DFT results

the gas-phase ion-pair formation e⁻ + SnMe3(acac) → SnMe2(acac)⁺ + CH3⁻ + e⁻ (acac: acetylacetonato) was studied in ωB97M-V//ωB97X-D3(BJ) (remark: not checked against measurements), where its 0 K thermochemical limit for the reaction equals 7.70 eV. Within PBE0-D3(BJ)//ωB97X-D3(BJ), the H⁺ + P + 2e⁻ channel in the electron ionization of gas-phase PH (remark: not checked against measurements) is found to have a 0 K thermochemical limit for the reaction of 16.70 eV. Within r²SCAN+rVV10, benzaldehyde adsorbed on Si(100)-(2×1), with one OH and one H on each dimer, and every OH on the same side of the row (intact molecule, surface coverage 0.85 nm^-2) (remark: at best metastable, as a reacted form is lower in r2SCAN+rVV10) is found to have a surface deformation energy of 0.25 eV, a deformation energy of the adsorbate of 0.04 eV, an interaction energy of the deformed adsorbate and surface of -1.16 eV and a ΔEc,nl on adsorption (nonlocal dispersion term) of -0.33 eV. the elementary step Ti(CH₃)* → Ti(CH₂)* + H* on the Al-terminated (110) surface of γ-TiAl was studied in RPBE//rev-vdW-DF2 (remark: this method puts whole depositions too far uphill; may include the slab's own magnetism), where its reaction energy with each species adsorbed separately equals -0.01 eV. Within HSE06 (partly with r²SCAN force constants) + T-matrix and Boltzmann transport, Mo on Al's site in zinc-blende AlAs in F-43m (charge +1, 2 unpaired electrons, no free-carrier scattering, 1e20 defects/cm³) (remark: the same calculation in r2SCAN missed its lab check on dopants that give free carriers; leaves out scattering by the defect's spin or reorientation) is found to have an average mass-only phonon-defect scattering rate at 0.5 THz of 0.014 ns⁻¹, an average mass-only phonon-defect scattering rate at 1 THz of 0.29 ns⁻¹, an average mass-only phonon-defect scattering rate at 1.5 THz of 2.4 ns⁻¹, an average mass-only phonon-defect scattering rate at 2 THz of 20 ns⁻¹, an average mass-only phonon-defect scattering rate at 3 THz of 38 ns⁻¹ and an average mass-only phonon-defect scattering rate at 4 THz of 23 ns⁻¹. Within r²SCAN, the Σ33 (441)[1-10] symmetric tilt grain boundary in rock-salt MgO is found to have a minimum Mg-Mg distance of 2.55 Å, a Mg-O distance of closest approach of 1.95 Å and a minimum O-O distance of 2.60 Å. The point defect As_B in BN (boron nitride) in F4̄3m, no. 216 (+2 charge state, 1 × 10²⁰ defects per cm³, excluding phonon scattering by free carriers) was studied in PBEsol (partly with r²SCAN force constants) + T-matrix and Boltzmann transport (remark: the same calculation in r2SCAN missed its lab check on dopants that give free carriers; from a small supercell, whose images affect the defect strongly), where its lattice thermal conductivity κL at 300 K in the mass-only approximation for defect scattering equals 362 W/m·K. Within rev-vdW-DF2//r²SCAN+rVV10, the reaction Hf(NMe2)4 → Hf(NMe2)3* + NMe2* (Hf(NMe2)4 = tetrakis(dimethylamido)hafnium) at a full inhibitor layer of butylphosphonic acid (bound by BuPO3H2 → PC4H10O3* + H*; 3.8 per nm²) on clean TiSi₂(001) with the C54 structure (1.57 nm² supercell) (remark: not checked against measurements; from a constrained structure, not a true saddle; the slab has a lower form; the top may be a constrained point on the way into the layer) is found to have a ΔETS (vs. separated reactants) of 1.53 eV, an activation barrier from the adsorbed state of 2.26 eV and a TS energy on the inhibited surface relative to that on the uninhibited surface, each at its best site of 4.14 eV.